| Crystal | Case | Theory | Remark | Result |
|---|---|---|---|---|
| cleavage of the Ge–Ge bond in the Ge cluster model Ge(OH)F2-GeH3 by aqueous OH⁻ | explicit solvation by 3 further H2O, 1 mol dm⁻³ etchant, by an associative mechanism | ωB97M-V/SMD//B3LYP-D4 | this method missed its lab check | electronic energy of the reactant complex relative to the separated reactants -78.4 kJ/mol; electronic energy of the first transition state relative to the separated reactants (Ge-O forms and 2 H transfers) -54.9 kJ/mol; electronic energy of the first intermediate relative to the separated reactants (adduct) -127.3 kJ/mol; electronic energy of the second transition state relative to the separated reactants (Ge-Ge breaks) 10.3 kJ/mol; electronic energy of the second intermediate relative to the separated reactants (with the bond broken and a new group on the center) 10.8 kJ/mol; electronic energy of the third transition state relative to the separated reactants (H transfer) 24.5 kJ/mol |
| aqueous cleavage of the Si-O bond of SiF-O at a corner of the cube Si8O12, whose other corners bear H (a cluster model of SiO2) by F⁻ | explicit solvation by 3 further H2O, 1 mol dm⁻³ etchant, by an associative mechanism | ωB97M-V/SMD//B3LYP-D4 | this method missed its lab check | electronic energy of the reactant complex relative to the separated reactants -25.0 kJ/mol; electronic energy of the first transition state relative to the separated reactants (Si-F forms) -23.8 kJ/mol; electronic energy of the intermediate relative to the separated reactants (adduct) -58.1 kJ/mol; electronic energy of the second transition state relative to the separated reactants (Si-O breaks) -4.5 kJ/mol; electronic energy of the product complex relative to the separated reactants -72.9 kJ/mol |
| aqueous cleavage of the Si-O bond of Si(SiH3)3-OH (a cluster model of silicon) by water (helped by H3PO4) | direct mechanism with no adduct intermediate, 3 additional explicit waters, etchant concentration 1 mol/L | ωB97M-V/SMD//B3LYP-D4 | this method missed its lab check | electronic energy of the reactant complex relative to the separated reactants -43.7 kJ/mol; electronic energy of the transition state relative to the separated reactants (Si-O forms, Si-O breaks and 2 H transfers) 10.1 kJ/mol; electronic energy of the product complex relative to the separated reactants -43.0 kJ/mol |
| Si–N bond cleavage in Si(OH)3-N(CH3)SiH3 (a cluster model of SiCN) by H3PO4 in aqueous solution | explicit solvation by 3 further H2O, 1 mol dm⁻³ etchant, by an associative mechanism | ωB97M-V/SMD//B3LYP-D4 | this method missed its lab check | electronic energy of the reactant complex relative to the separated reactants -62.3 kJ/mol; electronic energy of the first transition state relative to the separated reactants (Si-O forms) -48.6 kJ/mol; electronic energy of the intermediate relative to the separated reactants (adduct) -81.1 kJ/mol; electronic energy of the product complex relative to the separated reactants -130.9 kJ/mol |
| wet-etch reaction in which aqueous H2F3⁻ cleaves the Si-O bond of Si(OH)3-OPO(OH)2 (a molecular model of phosphosilicate glass) | explicit solvation by 3 further H2O, 1 mol dm⁻³ etchant, by an associative mechanism | ωB97M-V/SMD//B3LYP-D4 | this method missed its lab check | electronic energy of the reactant complex relative to the separated reactants -92.5 kJ/mol; electronic energy of the first transition state relative to the separated reactants (Si-F forms and 4 H transfers) -62.3 kJ/mol; electronic energy of the first intermediate relative to the separated reactants (adduct) -105.9 kJ/mol; electronic energy of the second transition state relative to the separated reactants (2 H transfers) -67.4 kJ/mol; electronic energy of the second intermediate relative to the separated reactants (adduct) -110.0 kJ/mol; electronic energy of the third transition state relative to the separated reactants (Si-O breaks and H transfer) -82.9 kJ/mol |
| aqueous cleavage of the Si-O bond of Si(OSiH3)2(O⁻)-OSiH3 (a cluster model of SiO2 in an alkali) by HF2⁻ | explicit solvation by 3 further H2O, 1 mol dm⁻³ etchant, by an associative mechanism | ωB97M-V/SMD//B3LYP-D4 | this method missed its lab check; continuum solvation is poor at so high a charge | electronic energy of the reactant complex relative to the separated reactants -69.1 kJ/mol; electronic energy of the first transition state relative to the separated reactants (Si-F forms) -69.6 kJ/mol; electronic energy of the intermediate relative to the separated reactants (adduct) -89.4 kJ/mol; electronic energy of the second transition state relative to the separated reactants (Si-O breaks) -38.5 kJ/mol; electronic energy of the product complex relative to the separated reactants -61.4 kJ/mol |
| aqueous hydrolysis of the Si-N bond of Si(OSiH3)2(NH2)-NHSiH3 (SiON cluster model) assisted by NH3 | explicit solvation by 3 further H2O, 1 mol dm⁻³ etchant, by an associative mechanism | ωB97M-V/SMD//B3LYP-D4 | this method missed its lab check | electronic energy of the reactant complex relative to the separated reactants -39.4 kJ/mol; electronic energy of the first transition state relative to the separated reactants (Si-O forms and H transfer) -19.0 kJ/mol; electronic energy of the first intermediate relative to the separated reactants (adduct) -46.9 kJ/mol; electronic energy of the second transition state relative to the separated reactants (H transfer) -27.0 kJ/mol; electronic energy of the second intermediate relative to the separated reactants (adduct) -85.9 kJ/mol; electronic energy of the third transition state relative to the separated reactants (H transfer) -64.8 kJ/mol |
| acid hydrolysis of the Sc–O bond in the Sc2O3 cluster model ScCl2(H2O)-OSc(OH)2(H2O) by aqueous H3O⁺ | 3 additional explicit water molecules, 1 M etchant, hydrolysis | ωB97M-V/SMD//B3LYP-D4 | this method missed its lab check; includes the metal's uptake of water; the metal may hold too few waters; forms with a further bridge, which can be much lower, were left out | electronic energy of the reactant complex relative to the separated reactants -220.2 kJ/mol; electronic energy of the transition state relative to the separated reactants (Sc-O breaks) -166.0 kJ/mol; electronic energy of the product complex relative to the separated reactants -169.2 kJ/mol |
| the aqueous cleavage of the Si-O bond of Si(OH)3-OSiH3 (a cluster model of SiO2) by H3PO4 | 3 further explicit waters, etchant at 1 mol/L, associative path | ωB97M-V/SMD//B3LYP-D4 | this method missed its lab check | electronic energy of the reactant complex relative to the separated reactants -53.8 kJ/mol |
| the aqueous cleavage of the Si-N bond of Si(NH2)2(OH)-NHSiH3 (a cluster model of silicon nitride) by H3PO4 | 6 further explicit waters, etchant at 1 mol/L, associative path | ωB97M-V/SMD//B3LYP-D4 | this method missed its lab check | electronic energy of the reactant complex relative to the separated reactants -83.5 kJ/mol; electronic energy of the first transition state relative to the separated reactants (Si-O forms) -70.1 kJ/mol; electronic energy of the first intermediate relative to the separated reactants (adduct) -109.3 kJ/mol; electronic energy of the second transition state relative to the separated reactants (2 H transfers) -90.5 kJ/mol; electronic energy of the second intermediate relative to the separated reactants (adduct) -153.7 kJ/mol; electronic energy of the third transition state relative to the separated reactants (Si-O forms) -103.6 kJ/mol |
| attack of H2O2 on the oxidized tungsten nitride surface model WO2(OH)-NHWO2OH in water that cleaves W–N and leaves O–O intact | explicit solvation by 3 further H2O, 1 mol dm⁻³ etchant, mechanism in which the metal first coordinates the new ligand | ωB97M-V/SMD//B3LYP-D4 | this method missed its lab check; includes the metal's uptake of water; the metal may hold too few waters; forms with a further bridge, which can be much lower, were left out | electronic energy of the reactant complex relative to the separated reactants -125.7 kJ/mol; electronic energy of the first transition state relative to the separated reactants (W-O forms) -117.5 kJ/mol; electronic energy of the intermediate relative to the separated reactants (with the bond whole and a new group other than water on the metal) -125.3 kJ/mol; electronic energy of the second transition state relative to the separated reactants (W-N breaks) -89.9 kJ/mol; electronic energy of the product complex relative to the separated reactants -202.1 kJ/mol |
| the aqueous cleavage of the In-P bond of In(OH)2(H2O)-PH2 (a cluster model of InP) by water | 6 further explicit waters, in pure water, hydrolysis | ωB97M-V/SMD//B3LYP-D4 | this method missed its lab check; includes the metal's uptake of water; the metal may hold too few waters | electronic energy of the reactant complex relative to the separated reactants -89.7 kJ/mol; electronic energy of the first transition state relative to the separated reactants (H transfer) 29.9 kJ/mol; electronic energy of the intermediate relative to the separated reactants (with the bond whole and no new group other than water on the metal) -44.4 kJ/mol; electronic energy of the second transition state relative to the separated reactants (In-P breaks) -44.4 kJ/mol; electronic energy of the product complex relative to the separated reactants -45.1 kJ/mol |
| InF2(H2O)-NHIn(OH)2(H2O) + H2O2(aq) In-N bond-cleavage step without O-O scission, on a cluster model of InN | explicit solvation by 3 further H2O, 1 mol dm⁻³ etchant, mechanism in which the metal first coordinates the new ligand | ωB97M-V/SMD//B3LYP-D4 | this method missed its lab check; includes the metal's uptake of water; the metal may hold too few waters; forms with a further bridge, which can be much lower, were left out | electronic energy of the reactant complex relative to the separated reactants -130.9 kJ/mol; electronic energy of the first transition state relative to the separated reactants (In-O forms) -104.5 kJ/mol; electronic energy of the intermediate relative to the separated reactants (with the bond whole and a new group other than water on the metal) -120.4 kJ/mol; electronic energy of the second transition state relative to the separated reactants (In-N breaks and 2 H transfers) -52.8 kJ/mol; electronic energy of the product complex relative to the separated reactants -133.5 kJ/mol |
| OH⁻ attack on the Ge-Ge bond of Ge(OGeH3)(GeH3)2-GeH3 in aqueous solution (cluster model of native-oxide-covered germanium) | direct mechanism with no adduct intermediate, 3 additional explicit waters, etchant concentration 1 mol/L | ωB97M-V/SMD//B3LYP-D4 | this method missed its lab check | electronic energy of the reactant complex relative to the separated reactants -39.3 kJ/mol; electronic energy of the second transition state relative to the separated reactants (H transfer) 24.0 kJ/mol; electronic energy of the product complex relative to the separated reactants -41.0 kJ/mol |
| Ta–O bond cleavage in TaO(OH)2-OTaO(OH)2 (a cluster model of Ta2O5) by H3PO4 in aqueous solution | explicit solvation by 6 further H2O, 1 mol dm⁻³ etchant, mechanism in which the metal first coordinates the new ligand | ωB97M-V/SMD//B3LYP-D4 | this method missed its lab check; includes the metal's uptake of water; the metal may hold too few waters; forms with a further bridge, which can be much lower, were left out | electronic energy of the reactant complex relative to the separated reactants -211.6 kJ/mol; electronic energy of the first transition state relative to the separated reactants (Ta-O forms) -173.2 kJ/mol; electronic energy of the first intermediate relative to the separated reactants (with the bond whole and a new group other than water on the metal) -224.9 kJ/mol; electronic energy of the second transition state relative to the separated reactants (H transfer) -194.3 kJ/mol; electronic energy of the second intermediate relative to the separated reactants (with the bond whole and a new group other than water on the metal) -207.0 kJ/mol; electronic energy of the third transition state relative to the separated reactants (H transfer) -169.2 kJ/mol |
| the aqueous cleavage of the Ti-N bond of TiF3-NH2 (a cluster model of the oxidised surface of a nitride of Ti) by H2O2 (keeping its O-O bond) | 3 further explicit waters, etchant at 1 mol/L, a path on which the metal first binds the new group | ωB97M-V/SMD//B3LYP-D4 | this method missed its lab check; includes the metal's uptake of water; the metal may hold too few waters | electronic energy of the reactant complex relative to the separated reactants -171.0 kJ/mol; electronic energy of the first intermediate relative to the separated reactants (with the bond whole and a new group other than water on the metal) -158.6 kJ/mol; electronic energy of the second transition state relative to the separated reactants (3 H transfers) -130.6 kJ/mol; electronic energy of the second intermediate relative to the separated reactants (with the bond whole and a new group other than water on the metal) -185.9 kJ/mol; electronic energy of the third transition state relative to the separated reactants (Ti-N breaks and H transfer) -138.2 kJ/mol; electronic energy of the product complex relative to the separated reactants -212.7 kJ/mol |